C3H9In (P42/n, tetragonal), at 4.5 gigapascals by HSE06+D3(BJ) (remark: without LO-TO splitting) => maximum zone-center phonon frequency (no LO-TO splitting) 3248 cm-1
VZr2Pt2S10 (P-3m1) by LDA => net magnetization 0.07 μB per atom
magnesium molybdenum selenide (MgMo5Se8) (F-43m, cubic) by r²SCAN => volume per atom 21.6 Å^3/atom
vanadium aluminum boride (V4AlB5) (Amm2, orthorhombic) by OFR2 => D(E) averaged from about 0.2 eV below to about 0.2 eV above E_F 0.469 states/eV per atom